Computed values

We ran MACE-MPA-0 (machine-learned potential) on Ta₂PtPd₄ [C2/m, monoclinic] and found that its lowest optical-branch frequency at the BZ center (negative for an imaginary mode) is 92.44 cm^-1.

When Nb5W4Mo [P4/mmm] is calculated with r2SCAN, the formation energy is -0.05 eV atom⁻¹.

When a nanosheet of HfPt₂S₆ [R3̄, rhombohedral] (2 ML) is calculated with HSE06+D3, the ionization potential is 6.79 eV.

We ran PBEsol on a neutral As vacancy (site 1 of 5) in GaAl₆P₂As₅ [R3m, rhombohedral] (42-atom supercell) (remark: doubtful) and found that its net spin magnetisation per cell is 0.374 μ_B and its largest single-site spin moment (m_max) is 0.036 μ_B.

We ran PBEsol on a Sc dopant on a Ca site in CaCu₃S₃ [R3̄, rhombohedral] (substituted fraction x = 1/8) and found that its density of states within about 0.4 eV of the Fermi energy is 0.607 states/eV per atom.

We ran PET-OMat-S (machine-learned potential) on neutral N at an interstitial site in Mg₈Rh₂Au [P1̄, triclinic] (33-atom simulation cell, with respect to the elemental phases) and found that its energy of formation is -0.23 eV.

We ran r2SCAN on the Nb₄AuAlC₂(112̄0) surface [P6̄m2, hexagonal] (4.7 Å thick) and found that its calculated band gap is 0.00 eV.

We ran PBEsol on rhombohedral BaTiO₃ and found that its average electron effective mass is 0.96 m_0. In the lab, BaTiO3 (phase not stated) shows an electron mass of 10 m_e (smallest effective mass, slightly oxygen-deficient).